Task: estimate the r²SCAN on r²SCAN+rVV10 geometries result for the 5-cation-layer free-standing (111) slab of cubic P-43m ZrO$_2$ (substitutional NH on O sites, 2 per side per 45 Å² cell) (remark: not checked against measurements; the film left that phase as it relaxed, and what it became depends on the search; sensitive to the arrangement of H).
Answer: abs(E$_{vac}$(top face) − E$_{vac}$(bottom face)) 0.00 eV

Task: estimate the r²SCAN on r²SCAN+rVV10 geometries result for a free-standing (010) film of 6 cation layers cut from monoclinic (P21/c) HfO2 (with 1 HF taken up on each face per 26 Å² cell) (remark: not checked against measurements; sensitive to the arrangement of H).
Answer: abs(E$_{vac}$(top face) − E$_{vac}$(bottom face)) 0.00 eV